* Rb2HgO2 (101) (I4/mmm) grown on GaP (100) (F-43m), coincidence cell 2: r2SCAN+rVV10 separation work 0.813 J/m2, closest atomic contact across the interface 1.87 Å, potential step due to the interface dipole -3.42 eV
* Al (100) (Fm-3m) grown on Zn3P2 (001) (P42/nmc): r2SCAN+rVV10 (remark: this method failed a lab check: work of separation) separation work 0.988 J/m2
* InP (111)B (F-43m) grown on Na3As (0001) (P63/mmc): r2SCAN+rVV10 separation work 1.17 J/m2, closest atomic contact across the interface 2.66 Å, potential step due to the interface dipole 2.36 eV
* Fm-3m Ag(100) on Pnma SrIn2O4(100): r2SCAN+rVV10 (remark: this method failed a lab check: work of separation) separation work 1.58 J/m2